r²SCAN+rVV10 run on (NO2)2(S3O10) [Cc] finished: density = 2.32 g/cc, formation energy ΔE_cp relative to the most competing phases = -44 meV/atom, cohesive energy = 3.95 eV atom⁻¹
DFT (r2SCAN) run on β-lithium gallate finished: density = 4.21 g/cc, formation energy ΔE_cp relative to the most competing phases = -87 meV/atom, cohesive energy = 4.74 eV atom⁻¹ [measured: density 4.19 g/cm³ (orthorhombic, class 2mm)]
r²SCAN+rVV10 run on CsPO3 [P21/c] finished: density = 3.90 g/cc, formation energy ΔE_cp relative to the most competing phases = -80 meV/atom, cohesive energy = 5.06 eV atom⁻¹
DFT (r2SCAN) run on Sc8Zr24C [P4/mmm], non-spin-polarized finished: density = 5.60 g/cc, cohesive energy = 5.34 eV atom⁻¹, DOS at the Fermi level = 1.354 per eV per atom
r²SCAN+rVV10 run on HfSe5 [Cmcm] finished: density = 6.10 g/cc, formation energy ΔE_cp relative to the most competing phases = 28 meV/atom, cohesive energy = 4.12 eV atom⁻¹, DOS at the Fermi level = 0.00 per eV per atom
DFT (r2SCAN) run on BiZr2O2 [I4/mmm] finished: density = 8.63 g/cc, formation energy ΔE_cp relative to the most competing phases = 67 meV/atom, cohesive energy = 6.24 eV atom⁻¹, DOS at the Fermi level = 0.30 per eV per atom
DFT (r2SCAN) run on Mg2HgZnSe4 [I-42m] finished: density = 5.03 g/cc, formation energy ΔE_cp relative to the most competing phases = 14 meV/atom, cohesive energy = 2.93 eV atom⁻¹
r²SCAN+rVV10 run on La4Zn2O [I4/mmm] finished: density = 6.27 g/cc, formation energy ΔE_cp relative to the most competing phases = 43 meV/atom, cohesive energy = 4.35 eV atom⁻¹, DOS at the Fermi level = 0.42 per eV per atom
DFT (r2SCAN) run on Co3Pt2Ga8 [Cmmm] finished: density = 9.65 g/cc, formation energy ΔE_cp relative to the most competing phases = 44 meV/atom, cohesive energy = 4.06 eV atom⁻¹, DOS at the Fermi level = 0.29 per eV per atom
r²SCAN+rVV10 run on SrBe2As2 [I4/mmm] finished: density = 4.63 g/cc, formation energy ΔE_cp relative to the most competing phases = -93 meV/atom, cohesive energy = 3.92 eV atom⁻¹
DFT (r2SCAN) run on Mn4Fe3Al2 [P-1] finished: density = 6.13 g/cc, formation energy ΔE_cp relative to the most competing phases = 89 meV/atom, cohesive energy = 3.87 eV atom⁻¹, DOS at the Fermi level = 0.57 per eV per atom
DFT (r2SCAN) run on Na2W3O9 [P-3m1] finished: density = 7.21 g/cc, formation energy ΔE_cp relative to the most competing phases = -1 meV/atom, cohesive energy = 6.02 eV atom⁻¹, DOS at the Fermi level = 0.16 per eV per atom
r²SCAN+rVV10 run on scheelite-type YVO4 [I41/a] finished: density = 4.82 g/cc, formation energy ΔE_cp relative to the most competing phases = 8 meV/atom, cohesive energy = 6.75 eV atom⁻¹ [measured: YVO4 (I41/amd): density 4.23 g/cm³ (single crystal, 300 K)]
r²SCAN+rVV10 run on In24RhAs7Se24 [P1], no spin finished: density = 5.53 g/cc, cohesive energy = 3.33 eV atom⁻¹
r²SCAN+rVV10 run on BiMoO4 [Pnna] finished: density = 7.67 g/cc, formation energy ΔE_cp relative to the most competing phases = 59 meV/atom, cohesive energy = 5.16 eV atom⁻¹, DOS at the Fermi level = 0.23 per eV per atom
DFT (r2SCAN) run on Mn7C3 [Pnma] finished: density = 6.83 g/cc, formation energy ΔE_cp relative to the most competing phases = 86 meV/atom, cohesive energy = 4.54 eV atom⁻¹, DOS at the Fermi level = 0.51 per eV per atom [measured: density 7.356 g/cm³ (X-ray)]